Calculations on NaMnO2 (P-1, triclinic) with PW91 (remark: doubtful) yield a hole eff. mass (directional harmonic avg.) of 2.486 m_0.

Calculations on CoPt2NiSi4 (Pm, monoclinic) (+0.5% biaxial strain in the (001) plane) with PBEsol yield a mean atomic volume of 13.3 Å3/atom.

Calculations on Li2TaNbO6 (R3, rhombohedral) with PBE (remark: doubtful) yield a conduction-band effective mass of 2.53 m_0.

With PBEsol, we obtain for Na2SiO3 (Cmc2_1, orthorhombic) (+1% biaxial strain in the (010) plane) a conduction-band effective mass of 0.46 m_0.

Calculations on alpha-CuInSe2 (+3% uniaxial strain along [110]) with PBE yield a cell parameter a of 5.961 angstrom, a lattice parameter c of 11.58 angstrom, a D_calc of 5.433 g/cm³, an average nearest-neighbour interatomic distance of 2.503 angstrom, a shortest center-to-vertex distance in the Cu coordination polyhedron of 2.453 angstrom and a longest Cu–neighbour distance in the first coordination sphere of 2.467 angstrom. Measurements on unstrained CuInSe2 (chalcopyrite, I-42d) find a = 5.8, c = 11.5 Å and a density of 5.77 g/cm³.

Calculations on Cu with PBE yield a bulk elastic modulus of 141 GPa. Experimentally, it has a bulk modulus of 133 GPa (298 K).

With RPBE, we obtain for H2GeMoO6 (R-3, rhombohedral) (on the lattice of H2SnMoO6) a calculated band gap of 1.30 eV.

Calculations on LiFeMn2O6 (R3) with PBEsol yield a mean atomic volume of 9.1 Å3/atom.

Calculations on SrAl2SnO6 (I-42m, tetragonal) with MS2 (remark: doubtful: it includes the strain energy of another functional's geometry) yield a formation energy of -2.52 eV atom⁻¹.

Calculations on ScGe2SbTe5 (P3m1, trigonal) (-2% biaxial strain in the (0001) plane) with rev-vdW-DF2 yield a mean atomic volume of 28.4 Å3/atom.

Calculations on a 2D slab of ZrCl (-0.8% biaxial strain in its plane) with r2SCAN yield a DOS near EF (about ±0.2 eV) of 0.210 states/eV per atom, a strain-induced change in total energy of 1.881 meV per atom and an average in-plane stress (tensile positive) of -1.123 N/m.

With PBEsol, we obtain for LiZnPO4 (I-4) (+2% uniaxial strain along [001], other dimensions held) a conduction-band effective mass of 0.53 m_0.